* Sc3MgNi8 (R3m): DFT-r2SCAN number of 3d electrons per scandium atom in filled states 2.0, occupied Sc 3d band centre relative to E_F -2.35 eV, number of 3d electrons per nickel atom in filled states 8.9, occupied Ni 3d band centre relative to E_F -2.03 eV
* Sc2HfNbO (P4/mmm): DFT-r2SCAN number of 2p electrons per oxygen atom in filled states 4.9, occupied O 2p band centre relative to E_F -6.67 eV
* Au5PtBa6 (Cmmm): DFT-r2SCAN number of 5p electrons per barium atom in filled states 6.0, occupied Ba 5p band centre relative to E_F -14.29 eV, number of 5d electrons per platinum atom in filled states 9.5, occupied Pt 5d band centre relative to E_F -2.59 eV, number of 5d electrons per gold atom in filled states 9.8, occupied Au 5d band centre relative to E_F -4.64 eV
* VFe2Ni (R-3m): DFT-r2SCAN number of 3d electrons per vanadium atom in filled states 3.9, occupied V 3d band centre relative to E_F -2.46 eV, number of 3d electrons per iron atom in filled states 6.8, occupied Fe 3d band centre relative to E_F -2.78 eV, number of 3d electrons per nickel atom in filled states 8.8, occupied Ni 3d band centre relative to E_F -2.40 eV